Computed values

Crystal; Case; Functional; Remark; log10(equilibrium coverage) of the molecularly adsorbed species at 250 °C, as a fraction of sites and with reactions neglected
bare ruthenium(0001); "H2O adsorbed on a full inhibitor layer of hexafluoroacetylacetone (enol) (bound by Hhfac → C5HO2F6* + ½ H2; 2.5 per nm²), 1.57 nm² surface unit cell, gas-phase pressure of 10 Pa"; transition-state theory on optB88-vdW//r2SCAN+rVV10; "r2SCAN+rVV10 missed its lab check on layers' densities and losses; includes a rearrangement of the surface"; -5.8
bare W(110); "HfCl4 adsorbed on a full inhibitor layer of dichlorodimethylsilane (bound by SiMe2Cl2 → SiC2H6* + 2 Cl*; 2.0 per nm²), less one molecule per cell,, 1.48 nm² cell, gas at 10 Pa"; transition-state theory on rev-vdW-DF2//r2SCAN+rVV10; "not checked against measurements; the inhibitors move aside, over an unknown barrier; with estimated vibrations"; 0.0